Simulation summary

monoclinic zirconium dioxide in P2₁/c, no. 14, V_O-Ga_Zr complex, charge 0, spin 1/2, on the O site with 3 Zr at a mean 2.09 Å, about C1 symmetry, nucleus: O with 3 Zr at 2.06 to 2.17 Å, 4.58 Å from the atom with the most spin
functional: DFT-HSE06
remark: this charge is never the stable one
principal ¹⁷O hyperfine value (smallest in size): -6.53 MHz
principal ¹⁷O hyperfine value (middle in size): -6.97 MHz
principal ¹⁷O hyperfine value (largest in size): -21.4 MHz
core-polarization part of the isotropic ¹⁷O hyperfine coupling: 3.45 MHz

OSG network (SiCOH) of composition Si₃₂C₁₆O₄₈H₃₂ whose bridging units are 25% CH₂, reaction Si-C + CH3OH → Si-OCH3 + H-C of one molecule with one Si-C bond, representative scissile bond of 1.88 Å, attacked Si center bearing 2 O and 2 C, departing C bearing 2 H and 2 Si, angled 107°, 108° and 118° from that bond
functional: PBE0-D3(BJ) on r2SCAN+rVV10 geometries
remark: the same calculation in r2SCAN+rVV10 missed its lab check on reaction energies; the glass is a bond-switching model
reaction energy (from the free gas and the empty glass, negative if favourable): -0.52 eV

a single Os adatom on Ir(100)
functional: r2SCAN+rVV10
remark: this method missed its lab check on metal adatoms
adsorption energy from the free atom (negative if bound): -7.176 eV

monoclinic (P21/c) Hf0.5Zr0.5O2 with Si on 6.25% of the cation sites and uncompensated vacancies on 1.56% of the O sites, stress-free, one quasi-random Hf15Zr15Si2O63 cell
functional: DFT-PBEsol
remark: not checked against measurements
energy relative to the polar Pca21 phase: -51.2 meV per formula unit

TiAl₃ (titanium trialuminide) in I4/mmm, no. 139, Bi_Ti, Δμ_i ≤ 0 and vacancy E_f ≥ 0 as the only bounds on the rich limits, no limits from other compounds
functional: optB86b-vdW on r2SCAN geometries
remark: not checked against measurements
solution energy (Ti-rich, Bi from bulk Bi): 3.87 eV
solution energy (Al-rich, Bi from bulk Bi): 2.26 eV

surface-fluorinated monoclinic HfO₂(-111) (F coverage: 18.3 atoms/nm²), ligand transfer F* + B(OCH3)3 → OCH3* + BF(OCH3)2, which hands OCH3 to a top Hf atom (originally bonded to 5 F and 3 O), 1.31 nm^2 surface supercell
functional: HSE06-D3(BJ)//r2SCAN+rVV10
remark: not checked against measurements; other bonds change too; the product has a lower form; the starting site has a lower form; the surface is metastable, as it has a lower form
reaction energy (from the separated reactants to the separated products): -0.03 eV
desorption energy of the gaseous product: 0.43 eV

the gas-phase ligand exchange Sn(C2H5)Cl + Zn(C2H5)2 → Sn(C2H5)2 + Zn(C2H5)Cl
functional: collision-limit rate theory on r2SCAN-D4//ωB97X-D3(BJ)
remark: not checked against measurements; no saddle was found, and the real rate may be far lower
log10 of an upper bound on the rate constant in cm³ molecule⁻¹ s⁻¹ (100 °C, high-pressure limit): -10.6
log10 of an upper bound on the rate constant in cm³ molecule⁻¹ s⁻¹ (200 °C, high-pressure limit): -10.5
log10 of an upper bound on the rate constant in cm³ molecule⁻¹ s⁻¹ (300 °C, high-pressure limit): -10.5
log10 of an upper bound on the rate constant in cm³ molecule⁻¹ s⁻¹ (400 °C, high-pressure limit): -10.4

wurtzite Al₀.₆₇Sc₀.₃₃N with 8.33% Ca and 8.33% Ti on the cation sublattice, unstressed, disorder represented by a single Al₂₄Sc₁₆Ti₄Ca₄N₄₈ quasirandom cell
functional: r2SCAN+rVV10
static permittivity perpendicular to c (at fixed strain): 10.49
static permittivity along c (at fixed strain): 15.25

diamond cubic Si in Fd-3m, Au on Si's site next to In on Si's site, in its lowest form at each charge
functional: DFT-r2SCAN
remark: the spin is unsure
transition level above valence band (0/-1): 0.50 eV
pressure coefficient of the transition level's height above the valence band (0/-1): -2 meV/GPa
pressure coefficient of the transition level's depth below the conduction band (0/-1): -15 meV/GPa

otherwise clean GaN(10-10), reaction H* + H* → H2(g) (recombinative desorption) at two bonded surface atoms (Sc-H and N-H), 1.32 nm² cell
functional: rev-vdW-DF2//r2SCAN+rVV10
remark: not checked against measurements
reaction energy (to the separated products): 0.66 eV
reaction energy (to the adsorbed products, before desorption): 0.41 eV
desorption energy of the gaseous product: 0.25 eV

anatase-phase TiO₂ in which 3 Ta and 1 Li replace Ti atoms in a cell of 16 formula units, most stable arrangement identified, unstressed, Pmm2 (No. 25)
functional: DD-PBE0 on r2SCAN+rVV10 geometries
remark: not checked against measurements
calculated band gap: 3.60 eV

GaMe3 adsorbed on fluorinated hexagonal La2O3(0001), with 15.0 F per nm², coverage 0.83 × 10¹⁴ cm⁻², molecular state
functional: r2SCAN+rVV10
remark: one of several forms of this termination; the surface is metastable, as it has a lower form
deformation energy of the surface: 0.11 eV
deformation energy of the adsorbate: 0.13 eV
interaction energy of the deformed adsorbate and surface: -1.27 eV
nonlocal dispersion term of the adsorption energy: -0.38 eV

first-formed intermediate in the aqueous reaction of OH⁻ with the SiGe model cluster Si(GeH₃)(OH)₂-GeH₃ that breaks the silicon–germanium bond, 1 further explicit water, etchant at 1 mol/L, associative path; at this point: adduct
functional: ωB97M-V/SMD//B3LYP-D4
Si-Ge Wiberg bond order (bond to the leaving group): 0.84
intrinsic atomic orbital charge on the central Si: 1.35 e
intrinsic atomic orbital charge on the leaving Ge: 0.09 e

reaction of H₃O⁺(aq) with the SiGe model cluster Ge(SiH₃)₂(OH)-SiH₃ that hydrolyzes the Ge–Si bond, 3 additional explicit waters, 1 M etchant, alternative (not the lowest) path, dissociative mechanism
functional: LC-ωPBE-D3(BJ)/SMD//B3LYP-D4
remark: this method missed its lab check; rough, as a constrained structure stands in for a saddle; probably too high, as the hydronium must stay beside the bond; ωB97M-V's barriers for Ge and SiGe are far above those from measured etch rates
Gibbs energy barrier at 25 °C (largest rise from the reactants or any minimum reached first): 201.3 kJ/mol

Sb substituting for Si at the metastable form of the coincidence interface of Si-terminated NiSi2(111) with N-terminated TiN(111), one solute atom per 0.88 nm², matched at 7:12 surface cells, rotated by 10.9°, TiN strained by -2.8% and -2.8%
functional: DFT-PBEsol
remark: the same calculation in r2SCAN missed its lab check; an idealized interface, with no sites tried inside the TiN; the clean interface may be only metastable; the fracture surfaces are metastable; the conductor would break within itself first
Rice-Wang change in the work of separation per solute atom (negative if embrittling) (solute on the NiSi2 fracture surface): -1.71 eV

oxygen vacancy with incorporated fluorine near the interface between amorphous HfO₂ and the amorphous Al₂O₃ beneath it, 0.1 Å deep in a-Al₂O₃, measured from interface 1
functional: HISS
remark: one site in one model; the defect moves or rebonds away from this site; a lower structure may be missing; includes a wider rearrangement of the stack; not checked against measurements
passivation reaction energy (negative if exothermic) exchanging atoms with F2 molecules (Fermi level at mid-gap of amorphous HfO2): -3.37 eV
passivation reaction energy (negative if exothermic) from HF, releasing 1/2 H2 (Fermi level at mid-gap of amorphous HfO2): -0.33 eV